Computed values

LiLuC2O6 [R-3], Ti substituting for Lu, 1 in 4; PBEsol; net spin moment of the cell: 1 μB; largest spin moment on one atom: 0.772 μB
Sc$_{4}$In$_{3}$AlN$_{8}$ [No. 25], C atom occupying a N lattice site ($\mathrm{C_{N}}$) (site 3 of 6), sublattice concentration 1/16; r²SCAN+D3(BJ)-ATM (remark: doubtful); net spin moment of the cell: 0.094 μB; largest spin moment on one atom: 0.028 μB
GaAl2P2As [I-4m2], Pb substituting for Al, 10% Pb; r²SCAN+rVV10; net spin moment of the cell: 1 μB; largest spin moment on one atom: 0.136 μB
Te$_{4}$O$_{9}$ [No. 148], Bi atom occupying a Te lattice site ($\mathrm{Bi_{Te}}$) (6-fold site), sublattice concentration 1/8; CAM-B3LYP (remark: doubtful); net spin moment of the cell: 0.250 μB; largest spin moment on one atom: 0.022 μB
rhombohedral BaTiO3 [R3m], Ge substituting for O, 1 in 21; r2SCAN; net spin moment of the cell: 2 μB; largest spin moment on one atom: 0.657 μB
K$_{2}$UO$_{4}$ [No. 139], vanadium atom occupying a U lattice site, sublattice concentration 1/5; PBEsol+U; net spin moment of the cell: 1 μB; largest spin moment on one atom: 0.132 μB
RbMnCl2Br [I4/mcm], neutral Br vacancy, 30-atom cell; LDA+U (remark: doubtful); net spin moment of the cell: 0.009 μB; largest spin moment on one atom: 4.497 μB
Pb$_{3}$Zr$_{2}$TiO$_{9}$ [No. 156], neutral Zr vacancy ($\mathrm{V_{Zr}}$) (site 2 of 2), supercell of 30 atoms; LDA (remark: doubtful: the moment doesn't fit the electron count, so bands are partly filled on this k-mesh); net spin moment of the cell: 3.437 μB; largest spin moment on one atom: 1.019 μB
MnCl$_{2}$Br$_{2}$ [No. 2], Bi atom occupying a Mn lattice site ($\mathrm{Bi_{Mn}}$), sublattice concentration 1/6; rVV10; net spin moment of the cell: 14 μB; largest spin moment on one atom: 2.745 μB
orthorhombic CuGeO$_{3}$ [No. 51], Pd atom occupying a Ge lattice site ($\mathrm{Pd_{Ge}}$), x_Pd = 25%; optB86b-vdW (remark: not the ground state); net spin moment of the cell: 0.090 μB; largest spin moment on one atom: 0.369 μB
Ruddlesden–Popper Sr3Ti2O7 [I4/mmm], Lu substituting for Sr (12-fold site), 1 in 6; PBEsol (remark: doubtful); net spin moment of the cell: 0.323 μB; largest spin moment on one atom: 0.114 μB
Ba$_{2}$FeNbO$_{6}$ [No. 225], Sn atom occupying a Nb lattice site ($\mathrm{Sn_{Nb}}$), sublattice concentration 1/4; r2SCAN (remark: not the ground state); net spin moment of the cell: 19 μB; largest spin moment on one atom: 4.118 μB
KInO2 [R-3m], neutral K vacancy, 28-atom cell; r2SCAN; net spin moment of the cell: 1 μB; largest spin moment on one atom: 0.104 μB
Rh2O3(II)-type Al$_{2}$O$_{3}$, Te atom occupying an Al lattice site ($\mathrm{Te_{Al}}$), x_Te = 6.25%; r2SCAN; net spin moment of the cell: 1 μB; largest spin moment on one atom: 0.219 μB
SiO$_{2}$ [No. 5], vanadium atom occupying a Si lattice site (site 4 of 4), x_V = 25%; HSE06; net spin moment of the cell: 1 μB; largest spin moment on one atom: 0.728 μB
wadsleyite (Mg$_{2}$SiO$_{4}$) [No. 74], Ni atom occupying a Mg lattice site ($\mathrm{Ni_{Mg}}$) (site 2 of 3), sublattice concentration 1/16; r²SCAN+rVV10; net spin moment of the cell: 2 μB; largest spin moment on one atom: 1.674 μB
V5S8 [C2/m], Re substituting for S (site 1 of 3), 1 in 16; r²SCAN+D3(BJ) (remark: doubtful: the run may have ended in a false, metastable or unconverged electronic or spin state); net spin moment of the cell: 17 μB; largest spin moment on one atom: 1.908 μB
BaO$_{8}$Cl$_{2}$ [No. 70], neutral H interstitial ($\mathrm{H_{i}}$), supercell of 44 atoms; mBJ; net spin moment of the cell: 1 μB; largest spin moment on one atom: 0.655 μB
1T-HfS$_{2}$, Fe atom occupying a Hf lattice site ($\mathrm{Fe_{Hf}}$), sublattice concentration 1/9; TASK; net spin moment of the cell: 4.072 μB; largest spin moment on one atom: 3.686 μB
double perovskite Cs$_{2}$NaBiCl$_{6}$, O atom occupying a Cl lattice site ($\mathrm{O_{Cl}}$), sublattice concentration 1/18; r2SCAN; net spin moment of the cell: 1 μB; largest spin moment on one atom: 0.344 μB
KP$_{2}$BiS$_{6}$ [No. 4], neutral P vacancy ($\mathrm{V_{P}}$) (site 2 of 2), supercell of 40 atoms; mTASK; net spin moment of the cell: 1 μB; largest spin moment on one atom: 0.405 μB
LiAcSbH [No. 156], neutral Ac vacancy ($\mathrm{V_{Ac}}$), supercell of 32 atoms; PBEsol (remark: doubtful); net spin moment of the cell: 0.161 μB; largest spin moment on one atom: 0.011 μB
BiTeO$_{4}$ [No. 1], I atom occupying a Te lattice site ($\mathrm{I_{Te}}$) (3-fold site), sublattice concentration 1/8; HSE06 (remark: doubtful); net spin moment of the cell: 0.000 μB; largest spin moment on one atom: 0.000 μB
Cs$_{2}$KCuF$_{6}$ double perovskite, O atom occupying a F lattice site ($\mathrm{O_{F}}$), sublattice concentration 1/24; PBEsol; net spin moment of the cell: 9 μB; largest spin moment on one atom: 1.120 μB
double perovskite Ba$_{2}$YSbO$_{6}$, Hf atom occupying an Y lattice site ($\mathrm{Hf_{Y}}$), sublattice concentration 1/4; r2SCAN (remark: doubtful); net spin moment of the cell: 0.555 μB; largest spin moment on one atom: 0.059 μB
2H-VSe$_{2}$, neutral H interstitial ($\mathrm{H_{i}}$), supercell of 24 atoms; N12 (remark: doubtful: the moment doesn't fit the electron count, so bands are partly filled on this k-mesh); net spin moment of the cell: 3.521 μB; largest spin moment on one atom: 0.725 μB
CsLiTeCl$_{6}$ [No. 149], neutral interstitial Cl ($\mathrm{Cl_{i}}$), supercell of 27 atoms; LAK (remark: doubtful: the cell, or its vacuum, may be too small for this result); net spin moment of the cell: 0.333 μB; largest spin moment on one atom: 0.171 μB
HfSn$_{3}$S$_{7}$Se [No. 8], As atom occupying a S lattice site ($\mathrm{As_{S}}$) (site 5 of 7), sublattice concentration 1/14; PBEsol; net spin moment of the cell: 1 μB; largest spin moment on one atom: 0.609 μB
trirutile-type MgTa$_{2}$O$_{6}$, As atom occupying an O lattice site ($\mathrm{As_{O}}$) (site 2 of 2), sublattice concentration 1/24; PBEsol; net spin moment of the cell: 1 μB; largest spin moment on one atom: 0.385 μB
FeCo$_{3}$Al$_{2}$ [No. 123], Ir atom occupying a Co lattice site ($\mathrm{Ir_{Co}}$) (8-fold site), sublattice concentration 1/12; AM05; net spin moment of the cell: 20.34 μB; largest spin moment on one atom: 2.767 μB
Sr$_{4}$GeSeI$_{2}$ [No. 10], neutral I vacancy ($\mathrm{V_{I}}$) (site 2 of 2), supercell of 32 atoms; AM05 (remark: doubtful: a missing or small moment may come from starting with too little spin, or none); net spin moment of the cell: 0.000 μB; largest spin moment on one atom: 0.000 μB
ScGa$_{2}$AlN$_{4}$ [No. 115], neutral Ga vacancy ($\mathrm{V_{Ga}}$), supercell of 32 atoms; r2SCAN (remark: doubtful: the cell, or its vacuum, may be too small for this result); net spin moment of the cell: 0.999 μB; largest spin moment on one atom: 0.349 μB